{"formula": "silicon-I", "case": "point defect Ta_i, charge 0, spin 1/2, about C3v symmetry, nucleus: Ta with 10 Si at 2.45 to 2.81 Å, part of the defect and with the most spin", "xc": "PBEsol on HSE06 geometries", "remark": "transition-metal guests' couplings missed their lab check; sensitive to the k-mesh; rough, as it's sensitive to the k-mesh; the orbital term is left out, and may be large; the isotropic part lacks core polarization", "axial ¹⁸¹Ta hyperfine coupling b (A∥ = a + 2b) [MHz]": 11.9}
{"formula": "gas-phase reaction SiCl2(CH3)2 → SiCl(CH2)(CH3) + HCl", "xc": "rev-vdW-DF2//PBE0-D3(BJ)", "remark": "not checked against measurements", "reaction enthalpy at 298 K [kJ/mol]": 311.8}
{"formula": "heavily germanium-doped GaAs (F-43m, 1.4×10²¹ dopant atoms/cm³ on 6.25% of the gallium sites)", "case": "periodic neutral impurities, r2SCAN lattice of the undoped host, spin-orbit coupling neglected", "xc": "LAK on r²SCAN geometries", "remark": "not checked against measurements", "number of free electrons per dopant": 1}
{"formula": "the reaction Ni(CO)4* → Ni(CO)3* + CO* on Al/Ni-terminated NiAl(110) precovered with 22.4 Ni per nm²", "case": "0.94 nm² cell", "xc": "harmonic transition-state theory on optB88-vdW//rev-vdW-DF2", "remark": "the same calculation in rev-vdW-DF2 missed its lab check on clean surfaces' barriers; may be too fast, as any rise to the separated fragments isn't counted", "log10 of the reaction probability per collision from the gas (300 °C)": 0.0}
{"formula": "acetylacetone (enol) adsorbed on bare In0.5Ga0.5As(110)", "case": "coverage 0.69 per nm², intact", "xc": "rev-vdW-DF2//r²SCAN+rVV10", "remark": "the same calculation in r2SCAN+rVV10 missed its lab check; the alloy is an ordered stand-in", "adsorption energy (negative if bound) [eV]": -0.83}
{"formula": "amorphous indium gallium zinc oxide with an atomic ratio of In:Ga:Zn = 2:2:1", "case": "O atom (bonded to 2 In and 1 Ga; 3.54 Å from the defect) at interstitial H (charge -1; as a hydroxyl; nearest metals In at 2.5 Å, Zn at 2.5 Å, In at 2.9 Å, Zn at 3.0 Å and In at 3.2 Å)", "xc": "HSE06 on r²SCAN geometries", "remark": "such values missed their lab check; a learned potential made the glass; metals trap two of the electrons, and in HSE06 such forms are almost never as stable as charge +1; includes a lasting rearrangement of the glass", "quadrupole coupling C_Q of ¹⁷O [MHz]": 5.67}
{"formula": "adsorbate-free CoSi2(111) cut to expose an intact Si-Co-Si sandwich layer", "case": "O atom (in C3H5O; bonded to C, and to Si of the surface) of reacted EtCOOH (split into C3H5O (on Co and Si) and OH (on Si)), θ = 0.91 nm⁻²", "xc": "PBEsol ΔSCF on r²SCAN+rVV10 geometries", "remark": "not checked against measurements; other products may be lower", "core-level O 1s binding-energy shift (relative to O bonded to C in gaseous EtCOOH, after adding the adsorbate-free surface's work function) [eV]": -1.11}
{"formula": "wurtzite BeO doped with 41.7% Mg on the cation sites", "case": "0 GPa, Be28Mg20O48 quasirandom supercell, single configuration, one polar domain", "xc": "r²SCAN+rVV10", "remark": "not checked against measurements", "piezoelectric constant e33 [C/m²]": 2.01, "piezoelectric constant e31 [C/m²]": -0.51, "piezoelectric constant e15 [C/m²]": -0.18, "piezoelectric constant e31,f of a clamped film [C/m²]": -1.59}
{"formula": "organosilicate glass (SiCOH) with one methyl group to three Si (modelled as Si30C10O55H30)", "case": "reaction Si-O + H2O → Si-OH + H-O of one molecule with one Si-O bond, at one 1.6 Å bond picked as typical, with the attacked Si bonded to 4 O, and the leaving O to 2 Si at an angle of 164° to the bond, at the transition state", "xc": "r²SCAN+rVV10", "remark": "the glass is a bond-switching model; a higher saddle may lie on the way", "imaginary wavenumber with the rest of the glass held still [cm-1]": 73, "distance from the attacked Si to the leaving O [Å]": 1.86, "distance from the attacked Si to the molecule's O [Å]": 1.78, "distance from the molecule's O to the transferred H [Å]": 1.53, "distance from the leaving O to the transferred H [Å]": 1.04}
{"formula": "bare (0001) surface of α-Al2O3", "case": "C atom (in C2H6FSi; bonded to 3 H and Si; one of 2 alike) of reacted SiMe3F (split into C2H6FSi (on Al and O) and CH3 (on Al)), θ = 0.73 nm⁻²", "xc": "r²SCAN ΔSCF on r²SCAN+rVV10 geometries", "remark": "not checked against measurements; other products may be lower", "core-level C 1s binding-energy shift (relative to C bonded to 3 H and Si in gaseous SiMe3F) [eV]": -0.60, "initial-state part of the C 1s shift (relative to C bonded to 3 H and Si in gaseous SiMe3F) [eV]": 0.38, "final-state (screening) part of the C 1s shift (relative to C bonded to 3 H and Si in gaseous SiMe3F) [eV]": -0.98}
{"formula": "aqueous half-reaction [MoO3F(H2O)]⁻ + H⁺ + e⁻ ⇌ [MoOF(OH)3]⁻", "xc": "ωB97M-V/C-PCM//B3LYP-D4 with no outer waters", "remark": "the same calculation in ωB97M-V/SMD missed its lab check", "standard reduction potential vs SHE [V]": 0.33}
{"formula": "ZnO(0001) (wurtzite, hydroxylated, 5.6 bridging OH/nm²)", "xc": "r²SCAN on r²SCAN+rVV10 geometries", "remark": "the slab has an unscreened polarization field", "electronic dielectric constant (in the middle of a thin slab, along its normal)": 4.6}
{"formula": "the reaction Ta((CH3)3CNH2)(NH2)* → Ta(NH2)* + (CH3)3CNH2* on N-terminated ε-TaN(10-11)", "xc": "optB88-vdW//rev-vdW-DF2", "remark": "the same calculation in rev-vdW-DF2 missed its lab check", "activation barrier from the adsorbed reactant [eV]": 1.17}
{"formula": "bare TiN(100) surface", "case": "H2O adsorbed on a full inhibitor layer of ethanol (bound by EtOH → C2H5O* + ½ H2; 6.7 per nm²), 1.78 nm² supercell", "xc": "transition-state theory on optB88-vdW//r²SCAN+rVV10", "remark": "r2SCAN+rVV10 missed its lab check on layers' densities and losses; the reference surface relaxed to a lower form", "Arrhenius activation energy of molecular desorption (250 °C) [eV]": 0.84, "log10 of the rate constant of molecular desorption in s⁻¹ (150 °C)": 7.1, "log10 of the rate constant of molecular desorption in s⁻¹ (250 °C)": 9.0, "log10 of the rate constant of molecular desorption in s⁻¹ (350 °C)": 10.3, "log10 of the rate constant of molecular desorption in s⁻¹ (450 °C)": 11.2}
{"formula": "amorphous indium gallium oxide with an atomic In:Ga ratio of 3:1", "case": "O atom (bonded to 3 In and 1 Ga; 2.72 Å from the defect) at an O vacancy holding two H (charge 0; as two H on metals; the missing O was bonded to 1 In and 2 Ga; nearest metals Ga at 1.9 Å, Ga at 2.0 Å, In at 2.3 Å, In at 3.2 Å and Ga at 3.2 Å)", "xc": "DFT-r2SCAN", "remark": "such values missed their lab check; a learned potential made the glass", "quadrupole coupling C_Q of ¹⁷O [MHz]": -2.91, "field-gradient asymmetry η": 0.44}
{"formula": "the reaction CCCHCO* → CHCC* + CO* on Ru(10-11)", "xc": "rev-vdW-DF2", "remark": "this method missed its lab check", "activation barrier from the adsorbed reactant [eV]": 0.53}